Simulation summary

Fe5PtNi6 (Cmmm)
functional: GGA-PBEsol
volume: 11.2 Å³/atom

orthorhombic TlPbIBr2 (Cmc21), fixed CsPbIBr2 cell
functional: AM05
theoretical band gap: 2.58 eV

hexagonal WC (P-6m2)
functional: RPA@r²SCAN
formation energy: -0.23 eV/atom
observed: formation enthalpy -9.1 kcal/mol (hexagonal)

PdIn2Br4Cl2 (I4/mmm)
functional: HSE06 hybrid DFT
theoretical band gap: 0.87 eV

monoclinic V2W2Mo3 intermetallic (C2/m)
functional: AM05
remark: doubtful: it includes the strain energy of another functional's geometry
formation energy: -0.10 eV/atom

monoclinic francium sodium silver sulfide Fr4NaAg3S4 (C2/m), pressure: 4 GPa
functional: GGA-PBEsol
hole mass (harmonic mean over directions): 0.936 m_e

monoclinic Ti3MoAl8 intermetallic (Cm)
functional: rMS-RPBEl
remark: doubtful: it includes the strain energy of another functional's geometry
formation energy: -0.36 eV/atom

BaCaIrZn6 (P3m1)
functional: HSE06 hybrid DFT
theoretical band gap: 0.00 eV

orthorhombic Sr2LiAgIn4Pb2 (Amm2)
functional: HSE06 hybrid DFT
theoretical band gap: 0.00 eV

Rb2K2CdBi2 (R-3m)
functional: SevenNet-l3i5 (machine-learned potential)
elastic constant C44: 2.41 GPa
Poisson's ratio (Hill average): 0.317
longitudinal speed of sound in a polycrystal: 1.991 km/s
transverse speed of sound in a polycrystal: 1.032 km/s
elastic Debye temperature: 92.17 K

rhombohedral barium indium oxide Ba3In4O9 (R32)
functional: LAK
remark: doubtful: it includes the strain energy of another functional's geometry
formation energy: -2.34 eV/atom

rhombohedral Nb2W5 intermetallic (R-3m), biaxial ε∥ = +2%, (11-20) plane
functional: TPSS
density of states within about 0.2 eV of the Fermi level: 0.419 states/eV per atom

Mn4CoPtNi4 (P4/m)
functional: GGA-PBEsol
remark: not the ground state
density: 10.10 g/cm³
mean distance to the nearest neighbour: 2.446 Å
lattice constant a: 5.740 Å
lattice constant c: 3.535 Å
mean distance from the Co site to its 8 nearest neighbours: 2.465 Å

Zn3Sn2Se5 (I4/mmm)
functional: PET-OMat-S (machine-learned potential)
remark: without LO-TO splitting
highest zone-center phonon: 175 cm-1

tetragonal K2NaGeOF5 (I4mm), biaxial ε∥ = +0.75%, (110) plane
functional: r2SCAN meta-GGA
hole mass (harmonic mean over directions): 2.640 m_e
energy relative to the unstrained cell: 0.219 meV/atom
mean in-plane stress, positive in tension: 0.770 GPa

hexagonal indium gold aluminum germanide In3AuAl3Ge2 (P-62m), biaxial ε∥ = -1.2%, (10-10) plane
functional: MS1
theoretical band gap: 0.00 eV